1. Mg₄YSc₃Ir₂ (space group Amm2), -2.25% isotropic strain within the (010) plane: r2SCAN (010) out-of-plane strain 2.441 %